Task: estimate the ωB97X-D3(BJ) result for gaseous As4⁻ (doublet, anion of: tetraarsenic).
Answer: shortest distance between two bonded arsenic atoms 2.369 angstrom and d$_{max}$(As–As bond) 2.968 angstrom